{"compound": "diamond (carbon)", "system": "substitutional ruthenium (Ru_C), uncharged", "method": "HSE06 (partly with r2SCAN force constants) + T-matrix", "remark": "not checked against measurements; from a small supercell, whose images affect the defect strongly", "resonance frequency for phonon scattering [THz]": 6.4}
{"compound": "cubic boron monoarsenide", "system": "interstitial nitrogen (N_i), in the q = +1 charge state", "method": "PBEsol (partly with r2SCAN force constants) + T-matrix", "remark": "not checked against measurements; from a small supercell, whose images affect the defect strongly; rough, as an atom is too loosely held to be harmonic; rough, as its distortion may be an artifact of one k-point", "resonance frequency for phonon scattering [THz]": 3.0}
{"compound": "β-Si3N4", "space_group": "P63/m", "system": "interstitial Al, charge +3", "method": "PBEsol (partly with r2SCAN force constants) + T-matrix", "remark": "not checked against measurements; the defect's scattering is probably a little low; a weak resonance can come from the cell's size; this method makes the pure crystal's conductivity far too high", "resonance frequency for phonon scattering [THz]": 3.9}
{"compound": "4H-carborundum", "system": "lead at the carbon position (Pb_C), 4H polytype, C(h) site, q = 0", "method": "HSE06 (partly with r2SCAN force constants) + T-matrix", "remark": "not checked against measurements; from a small supercell, whose images affect the defect strongly", "resonance frequency for phonon scattering [THz]": 3.1}
{"compound": "alpha-aluminum(III) oxide", "space_group": "R-3c", "system": "niobium at the aluminum position (Nb_Al), in the q = +2 charge state", "method": "HSE06 (partly with r2SCAN force constants) + T-matrix", "remark": "not checked against measurements; the defect's scattering is probably a little low; a weak resonance can come from the cell's size", "resonance frequency for phonon scattering [THz]": 4.3}
{"compound": "B3 aluminum monophosphide", "system": "interstitial silicon (Si_i), in the q = +2 charge state", "method": "r2SCAN + T-matrix", "remark": "not checked against measurements; the defect's scattering is probably a little low; a weak resonance can come from the cell's size; rough, as an atom is too loosely held to be harmonic", "resonance frequency for phonon scattering [THz]": 1.3}
{"compound": "aluminium nitride", "system": "cadmium at the aluminum position (Cd_Al), in the q = -1 charge state", "method": "PBEsol (partly with r2SCAN force constants) + T-matrix", "remark": "not checked against measurements; the defect's scattering is probably a little low; a weak resonance can come from the cell's size; from a small supercell, whose images affect the defect strongly", "resonance frequency for phonon scattering [THz]": 3.2}
{"compound": "elemental silicon", "system": "interstitial aluminum (Al_i), in the q = +1 charge state", "method": "HSE06 (partly with r2SCAN force constants) + T-matrix", "remark": "not checked against measurements; from a small supercell, whose images affect the defect strongly", "resonance frequency for phonon scattering [THz]": 7.1}
{"compound": "germanium", "system": "interstitial fluorine (F_i), in the q = -1 charge state", "method": "r2SCAN + T-matrix", "remark": "not checked against measurements", "resonance frequency for phonon scattering [THz]": 1.9}
{"compound": "zinc blende GeSi", "space_group": "F-43m", "system": "nitrogen at the germanium position (N_Ge), ordered structural model, charge-neutral, 1 unpaired e⁻, nitrogen displaced from the site on relaxation", "method": "PBEsol (partly with r2SCAN force constants) + T-matrix", "remark": "not checked against measurements; leaves out scattering by the defect's spin or reorientation; from a small supercell, whose images affect the defect strongly; the real, disordered material conducts heat much less well", "resonance frequency for phonon scattering [THz]": 4.4}
{"compound": "zinc blende boron monophosphide", "space_group": "F-43m", "system": "germanium at the phosphorus position (Ge_P), in the q = -1 charge state", "method": "PBEsol (partly with r2SCAN force constants) + T-matrix", "remark": "not checked against measurements", "resonance frequency for phonon scattering [THz]": 5.4}
{"compound": "gallium monoarsenide", "system": "antimony at the gallium position (Sb_Ga), uncharged", "method": "r2SCAN + T-matrix", "remark": "not checked against measurements; rough, as its electronic state depends on the k-points", "resonance frequency for phonon scattering [THz]": 0.87}
{"compound": "zinc-blende InP", "space_group": "F-43m", "system": "As on In's site, charge +2", "method": "PBEsol (partly with r2SCAN force constants) + T-matrix", "remark": "not checked against measurements; the defect's scattering is probably a little low; a weak resonance can come from the cell's size", "resonance frequency for phonon scattering [THz]": 2.8}
{"compound": "beta-gallium sesquioxide", "system": "erbium at the gallium position (Er_Ga), Ga_oct site, q = 0", "method": "PBEsol (partly with r2SCAN force constants) + T-matrix", "remark": "not checked against measurements", "resonance frequency for phonon scattering [THz]": 1.9}
{"compound": "indium monoarsenide", "system": "lithium at the indium position (Li_In), in the q = -2 charge state", "method": "HSE06 (partly with r2SCAN force constants) + T-matrix", "remark": "not checked against measurements; the defect's scattering is probably a little low; a weak resonance can come from the cell's size; the change in the bonds probably reaches beyond the atoms calculated", "resonance frequency for phonon scattering [THz]": 2.5}
{"compound": "IGZO", "space_group": "R3m", "system": "niobium at the zinc position (Nb_Zn), modeled as ordered, charge state q = +3", "method": "r2SCAN + T-matrix", "remark": "not checked against measurements; the defect's scattering is probably a little low; a weak resonance can come from the cell's size; the real, disordered material conducts heat much less well", "resonance frequency for phonon scattering [THz]": 1.8}
{"compound": "gallium mononitride", "system": "phosphorus at the nitrogen position (P_N), uncharged", "method": "HSE06 (partly with r2SCAN force constants) + T-matrix", "remark": "not checked against measurements", "resonance frequency for phonon scattering [THz]": 4.0}
{"compound": "magnesium monoxide", "system": "nickel at the magnesium position (Ni_Mg), charge state 0, 2 unpaired spins", "method": "HSE06 (partly with r2SCAN force constants) + T-matrix", "remark": "not checked against measurements; leaves out scattering by the defect's spin or reorientation", "resonance frequency for phonon scattering [THz]": 6.0}
{"compound": "cubic boron nitride", "system": "antimony at the boron position (Sb_B), in the q = +2 charge state", "method": "HSE06 (partly with r2SCAN force constants) + T-matrix", "remark": "not checked against measurements; the defect's scattering is probably a little low; a weak resonance can come from the cell's size; from a small supercell, whose images affect the defect strongly", "resonance frequency for phonon scattering [THz]": 5.7}
{"compound": "rutile SnO2", "space_group": "P42/mnm", "system": "Ta on Sn's site, charge +1", "method": "HSE06 (partly with r2SCAN force constants) + T-matrix", "remark": "not checked against measurements; the defect's scattering is probably a little low; a weak resonance can come from the cell's size", "resonance frequency for phonon scattering [THz]": 2.5}
{"compound": "gallium(III) antimonide", "system": "indium at the gallium position (In_Ga), uncharged", "method": "HSE06 (partly with r2SCAN force constants) + T-matrix", "remark": "not checked against measurements", "resonance frequency for phonon scattering [THz]": 1.4}
{"compound": "wurtzite beryllium monoxide", "system": "fluorine at the oxygen position (F_O), in the q = +1 charge state", "method": "HSE06 (partly with r2SCAN force constants) + T-matrix", "remark": "not checked against measurements; the defect's scattering is probably a little low; a weak resonance can come from the cell's size", "resonance frequency for phonon scattering [THz]": 6.8}
{"compound": "zinc-blende AlAs", "space_group": "F-43m", "system": "Mo on Al's site, charge +1, 2 unpaired electrons", "method": "HSE06 (partly with r2SCAN force constants) + T-matrix", "remark": "not checked against measurements; the defect's scattering is probably a little low; a weak resonance can come from the cell's size; leaves out scattering by the defect's spin or reorientation", "resonance frequency for phonon scattering [THz]": 2.2}